With WC, we obtain for BaPt2Al2 (I4/mmm) a computed band gap of 0.00 eV.